Task: estimate the r²SCAN+rVV10 result for Sn2As2Se5 (P-3m1).
Answer: hole effective mass in the ab plane 0.14 m_0 and c-axis hole mass m_h,c 0.95 m_0

Q: What does r²SCAN+U give for triclinic Cu3Co3Te2O16 (P1, No. 1)?
A: The valence-band hole effective mass at an angle of 9° to the reciprocal axis a* is 3.1 m_0, the hole effective mass at 8° from [01−1] is 10 m_0 and the hole effective mass at 10° from [011] is 33 m_0.

Task: estimate the r²SCAN+U result for triclinic Ag2Co3(P2O7)2 (P-1, No. 2).
Answer: m_h* (19° from a) 3.9 m_0 and hole effective mass at 20° from the normal to the ac plane 11 m_0

Task: estimate the r²SCAN+rVV10 result for Cs2Rb2Sb2O5 (Cm).
Answer: m_h* (16° from a) 2.5 m_0, hole effective mass along [010] 5.1 m_0 and effective mass of holes at 16° to the ab-plane normal 5.8 m_0

Q: What does r²SCAN+rVV10 give for C11H9N3O2 (P21)?
A: The hole effective mass along the a axis is 2.0 m_0 and the hole effective mass along [010] is 7.8 m_0.

Task: estimate the r²SCAN+rVV10 result for hexagonal gold(III) fluoride (P6122, No. 178).
Answer: hole effective mass in the ab plane 23 m_0 and c-axis hole mass m_h,c 2.6 m_0

Q: What does r²SCAN+rVV10 give for trigonal AsPoBr (P3m1, No. 156)?
A: The hole effective mass in the ab plane is 0.33 m_0 and the c-axis hole mass m_h,c is 0.16 m_0.

Q: What does r2SCAN give for triclinic lithium ditungstate (P-1, No. 2)?
A: The hole effective mass at 5° from [101] is 3.8 m_0, the valence-band hole effective mass at an angle of 30° to the reciprocal axis a* is 15 m_0 and the hole mass m_h at 16° off the b-axis is 29 m_0.

Task: estimate the r²SCAN+rVV10 result for hexagonal FrMgBr3 (P63/mmc, No. 194).
Answer: hole effective mass in the ab plane 1.6 m_0 and c-axis hole mass m_h,c 2.1 m_0

Q: What does r2SCAN give for KC4N3 (P-1)?
A: The hole effective mass along the a axis is 7.2 m_0 and the hole mass m_h at 14° off the b-axis is 29 m_0.

Q: What does r²SCAN+rVV10 give for SrCa3Br8 (R-3m)?
A: The hole effective mass in the ab plane is 2.2 m_0 and the c-axis hole mass m_h,c is 0.62 m_0.

Q: What does r²SCAN+U give for monoclinic Mn2Nb3VO12 (Pc, No. 7)?
A: The c-axis hole mass m_h,c is 9.3 m_0, the hole effective mass along [010] is 29 m_0 and the hole effective mass along the a axis is 34 m_0.

Task: estimate the r²SCAN+U+rVV10 result for K2CuVCl6 (C2).
Answer: valence-band hole effective mass at an angle of 8° to the reciprocal axis a* 3.7 m_0, hole effective mass m_h* at 8° from [001] 7.6 m_0 and hole effective mass along [010] 8.6 m_0

Q: What does r2SCAN give for Cs2BaPa2O7 (I4/mmm)?
A: The hole effective mass in the ab plane is 2.7 m_0 and the c-axis hole mass m_h,c is 0.94 m_0.

Task: estimate the r²SCAN+rVV10 result for orthorhombic Ba3CaTe4 (Cmmm, No. 65).
Answer: hole effective mass along [010] 0.60 m_0, c-axis hole mass m_h,c 0.64 m_0 and hole effective mass along the a axis 0.67 m_0

Q: What does r²SCAN+rVV10 give for NH4VO2(HPO4) (Pca21)?
A: The c-axis hole mass m_h,c is 2.6 m_0, the hole effective mass along the a axis is 7.5 m_0 and the hole effective mass along [010] is 31 m_0.